Simulation summary

We ran GAM on orthorhombic Co7 Mo1 (Pmmm) and found that its near-Fermi-level density of states (DOS, window half-width ≈ 0.2 eV) is 1.228 states/eV per atom, its electron spin polarization in an energy window around EF is -54.48 % and its highest spin moment of any atom is 1.911 μ_B.
When LuCdSn2 (P4/nmm) is calculated with GGA-PBEsol, the cell volume per atom is 23.2 Å^3/atom.
When tetragonal As2 Ba1 Mg1 O1 Sr2 (I4mm) is calculated with TASK, the computed minimum direct energy gap is 2.598 eV.
We ran HSE06 on monoclinic ordered Mg0.5Zn0.5SnTe2 (P2/m) and found that its computed band gap is 0.00 eV.
When tetragonal Hf1 Ni2 Zn1 (P4/mmm) is calculated with MS0, the cell volume per atom is 13.5 Å^3/atom.
When orthorhombic Al1 Cu2 Sc1 Se4 (Aem2) is calculated with r²SCAN, the electron band mass is 0.42 m₀.
We ran r2SCAN+D4 on monoclinic C5H12N2S (P21/c) (at 2 GPa) and found that its computed band gap is 4.20 eV.
We ran GGA-PBEsol on orthorhombic ordered In0.4Al0.6As0.6Sb0.4 (Imm2) and found that its computed minimum direct energy gap is 0.322 eV.